First-principles data

[optB88-vdW] gallium aluminum antimonide (GaAlSb₂) in R3m: calculated direct band gap = 0.375 eV
[DFT-HSE06] CdHgSeTe in P-4m2: calculated direct band gap = 0.528 eV
[DFT-HSE06] MgSe₄TeZn₄ in Imm2, -3.6% biaxial strain in the (001) plane, other dimensions held: calculated direct band gap = 2.415 eV
[DFT-HSE06] francium copper silver phosphide (Fr₃CuAg₂P₂) in C2/m: calculated direct band gap = 1.950 eV, hole effective mass mh* harmonically averaged over directions = 0.882 m₀
[PBE0-1/3] Au₂HgSSiTe₃ in Cm: calculated direct band gap = 1.915 eV
[rSCAN] sodium scandium silver chloride (NaScAg₂Cl₆) in R3, at 1.5 GPa: calculated direct band gap = 3.243 eV
[DFT-HSE06] O3-NaO₂Sc: calculated direct band gap = 6.553 eV, median photon energy of the optical transitions = 10.39 eV
[HSEsol] Sr2TiSnO6 in Fm-3m: calculated direct band gap = 4.791 eV